Computed values

r²SCAN gives an O atom (bonded to 2 In and 2 Zn; 2.98 Å from the defect) at interstitial H (charge -1; as a hydroxyl; nearest metals Zn at 2.7 Å, In at 2.8 Å, Ga at 2.8 Å, In at 3.0 Å and Zn at 3.1 Å) in low-density a-InGaZnO4 model with ρ = 5.24 g·cm⁻³ (remark: not checked against measurements; a learned potential made the glass; metals trap two of the electrons, and in HSE06 such forms are almost never as stable as charge +1; includes a lasting rearrangement of the glass; without the cell's charged background, about 0.2 eV higher per unit of positive charge; with the core hole its sign may differ) an O 1s XPS binding energy shift (initial-state approximation) referenced to the mean of all O sites in the defect-free film of 0.24 eV and a change in the atom's initial-state O 1s binding energy on introducing the defect of -0.25 eV.